r2SCAN molecular dynamics run on initially bare MgO(100) surface with O replaced by 2 Cl (5.7 per nm²), recoil ejection of Mg from the surface, momentum imparted along the outward normal to Mg lying 1.42 Å below the uppermost atom and held to the surface by 6 Mg-Cl bonds, 1.41 nm² surface cell at 0 K (remark: not checked against measurements) finished: outward kinetic energy left to the Mg once it has escaped (estimated after a recoil of 11.52 eV) = 0.18 eV, outward kinetic energy left to the Mg once it has escaped (estimated after a recoil of 13.68 eV) = 2.92 eV